When an O atom (bonded to 2 In and 1 Zn; 3.25 Å from the defect) at an O vacancy (charge 0; the missing O was bonded to 2 Ga and 1 Zn; nearest metals Zn at 1.5 Å, Ga at 1.5 Å, Ga at 2.6 Å, In at 3.3 Å and In at 3.8 Å) in amorphous InGaZnO4 of low density (5.24 g/cm³) is calculated with HSE06 on r2SCAN geometries (remark: such values missed their lab check; a learned potential made the glass; includes a lasting rearrangement of the glass), the quadrupole coupling C_Q of ¹⁷O is 3.77 MHz.